Calculated properties

crystal, case, method, remark, "Al 2p3/2 core ionization energy (relative to the vacuum level of the surface with no adsorbate, calibrated using one experimental peak) [eV]"
amorphous Al2O3 with 7.2 OH per nm², "surface Al atom (bonded to 5 O, and to O of the adsorbate; 2.0 Å below the adsorbate-free surface's top heavy atom) beside intact adsorbed EtOH, coverage 0.90 per nm²", r²SCAN ΔSCF on r²SCAN+rVV10 geometries, "one small patch, and a learned potential made the glass; the surface is metastable, as it has a lower form; its calibration, in a metal, may not carry over", 80.00